Calculations on C at the O position (CO) in ordered Hf₀.₅Zr₀.₅O₂ in Pc (on the O sublattice with 2 Hf and 2 Zr neighbours, average bond length 2.19 Å, total magnetization 0 μB for q = +2 and 1 μB for q = +1, in a metastable structure at q = +1) with DD-r2SCAN (remark: it has rearranged away from the named sites; one charge is never the lowest (negative U); such values missed their lab check) yield a relaxation energy (charge +2, from the geometry of charge +1) of 1.13 eV, a Huang Rhys factor (charge +2, from the geometry of charge +1) of 37, an effective phonon energy (charge +2, along the +2/+1 configuration coordinate) of 25 meV, a relaxation energy (charge +1, from the geometry of charge +2) of 1.06 eV, a Huang Rhys factor (charge +1, from the geometry of charge +2) of 33 and an effective phonon energy (charge +1, along the +2/+1 configuration coordinate) of 26 meV.
Calculations on Ti on Hf's site next to interstitial N in monoclinic HfO2 in P21/c (net spin 1 μB at charge 0 and 0 μB at charge -1) with r2SCAN (remark: one charge is never the lowest (negative U); such values missed their lab check) yield a relaxation energy (charge 0, from the geometry of charge -1) of 1.30 eV, a Huang Rhys factor (charge 0, from the geometry of charge -1) of 39, an effective phonon energy (charge 0, along the 0/-1 configuration coordinate) of 28 meV, a relaxation energy (charge -1, from the geometry of charge 0) of 1.46 eV, a Huang Rhys factor (charge -1, from the geometry of charge 0) of 37 and an effective phonon energy (charge -1, along the 0/-1 configuration coordinate) of 35 meV.
With HSE06, we obtain for a complex of Li at the Zn position and Si at the Ga position (LiZn–SiGa) in IGZO (InGaZnO₄) in P2/m (ordered cations, spin moment of 1 μB in the +1 charge state and 0 μB in the 0 charge state) (remark: from an extrapolated curve; such values missed their lab check) a relaxation energy (charge +1, from the geometry of charge 0) of 1.29 eV and a Huang Rhys factor (charge +1, from the geometry of charge 0) of 46.
With r2SCAN, we obtain for B on Al's site next to a vacancy of N in wurtzite AlN in P63mc (net spin 1 μB at charge 0 and 0 μB at charge -1) (remark: a lower electronic state was found; such values missed their lab check) a relaxation energy (charge 0, from the geometry of charge -1) of 1.77 eV and a relaxation energy (charge -1, from the geometry of charge 0) of 1.30 eV.
Calculations on a complex of a substitutional Au atom and the O interstitial (Au_Si–Oᵢ) in silicon-I (spin state with total moment 1 μB for defect charge 0 and 0 μB for defect charge -1) with HISS (remark: such values missed their lab check) yield a relaxation energy (charge 0, from the geometry of charge -1) of 0.15 eV, a Huang Rhys factor (charge 0, from the geometry of charge -1) of 7.3, an effective phonon energy (charge 0, along the 0/-1 configuration coordinate) of 20 meV, a relaxation energy (charge -1, from the geometry of charge 0) of 0.14 eV, a Huang Rhys factor (charge -1, from the geometry of charge 0) of 7.1 and an effective phonon energy (charge -1, along the 0/-1 configuration coordinate) of 19 meV.
Calculations on Bi at the Al position in corundum (aluminum(III) oxide) (total magnetization (μB): 1 for q = -1, 0 for q = -2) with r2SCAN (remark: such values missed their lab check) yield a relaxation energy (charge -1, from the geometry of charge -2) of 1.53 eV, a Huang Rhys factor (charge -1, from the geometry of charge -2) of 35, an effective phonon energy (charge -1, along the -1/-2 configuration coordinate) of 36 meV, a relaxation energy (charge -2, from the geometry of charge -1) of 1.40 eV, a Huang Rhys factor (charge -2, from the geometry of charge -1) of 30 and an effective phonon energy (charge -2, along the -1/-2 configuration coordinate) of 38 meV.
Calculations on a complex of Ge at the Si position and S at the C position (GeSi–SC) in 4H-silicon carbide (C(h) and Si(h) sites, M = 0 μB (q = +2) and 1 μB (q = +1)) with DD-r2SCAN (remark: the pair isn't bound at some charges; such values missed their lab check) yield a relaxation energy (charge +2, from the geometry of charge +1) of 0.74 eV, a Huang Rhys factor (charge +2, from the geometry of charge +1) of 13, an effective phonon energy (charge +2, along the +2/+1 configuration coordinate) of 54 meV, an effective phonon energy (charge +1, along the +2/+1 configuration coordinate) of 45 meV and an emission width at 0 K (hole capture at charge +1) of 0.52 eV.
Calculations on a substitutional Ag atom (AgC) in diamond (carbon) (spin state with total moment 1 μB for defect charge +2 and 2 μB for defect charge +1) with r2SCAN (remark: the spin is unsure; such values missed their lab check) yield a relaxation energy (charge +2, from the geometry of charge +1) of 0.13 eV, a Huang Rhys factor (charge +2, from the geometry of charge +1) of 4.1, an effective phonon energy (charge +2, along the +2/+1 configuration coordinate) of 31 meV, a relaxation energy (charge +1, from the geometry of charge +2) of 0.15 eV, a Huang Rhys factor (charge +1, from the geometry of charge +2) of 4.2 and an effective phonon energy (charge +1, along the +2/+1 configuration coordinate) of 34 meV.
With r2SCAN, we obtain for the O self-interstitial (Oᵢ) in β-gallia (total magnetic moment 0 μB for q = 0 and 1 μB for q = -1, metastable configuration at q = 0) (remark: one charge is never the lowest (negative U); from an extrapolated curve; such values missed their lab check) a relaxation energy (charge -1, from the geometry of charge 0) of 3.68 eV.
Calculations on a complex of Fe at the Ga position and a N monovacancy (FeGa–VN) in wurtzite gallium(III) nitride (spin state with total moment 5 μB for defect charge +1 and 4 μB for defect charge 0) with HISS (remark: such values missed their lab check) yield a relaxation energy (charge +1, from the geometry of charge 0) of 0.56 eV, a Huang Rhys factor (charge +1, from the geometry of charge 0) of 12, an effective phonon energy (charge +1, along the +1/0 configuration coordinate) of 40 meV, a relaxation energy (charge 0, from the geometry of charge +1) of 0.56 eV, a Huang Rhys factor (charge 0, from the geometry of charge +1) of 13 and an effective phonon energy (charge 0, along the +1/0 configuration coordinate) of 38 meV.
With r2SCAN, we obtain for Au at the Zr position (AuZr) in monoclinic zirconium oxide in P2₁/c (spin state with total moment 0 μB for defect charge -1 and 1 μB for defect charge -2) (remark: such values missed their lab check) a relaxation energy (charge -1, from the geometry of charge -2) of 1.15 eV, a Huang Rhys factor (charge -1, from the geometry of charge -2) of 23, an effective phonon energy (charge -1, along the -1/-2 configuration coordinate) of 45 meV, a relaxation energy (charge -2, from the geometry of charge -1) of 1.16 eV, a Huang Rhys factor (charge -2, from the geometry of charge -1) of 25 and an effective phonon energy (charge -2, along the -1/-2 configuration coordinate) of 40 meV.
With HSE06, we obtain for a complex of O at the N position and the H interstitial (O_N–Hᵢ) in β-silicon nitride (N site type: 3 × Si at mean 1.73 Å, spin polarization 1 μB at q = -1 and 0 μB at q = -2, metastable minimum used for q = -2) (remark: one charge is never the lowest (negative U); the pair isn't bound at some charges; such values missed their lab check) a relaxation energy (charge -1, from the geometry of charge -2) of 2.05 eV, a Huang Rhys factor (charge -1, from the geometry of charge -2) of 42, an effective phonon energy (charge -1, along the -1/-2 configuration coordinate) of 45 meV, an effective phonon energy (charge -2, along the -1/-2 configuration coordinate) of 53 meV and an emission width at 0 K (hole capture at charge -2) of 0.80 eV.